First-principles data

Ca2(C2O4)(O2) (space group C2/m) | r2SCAN | calculated minimum vertical gap between the valence and conduction bands: 2.29 eV
monoclinic B2O3 (boron trioxide) (space group C2) | HSE06 | calculated minimum vertical gap between the valence and conduction bands: 7.62 eV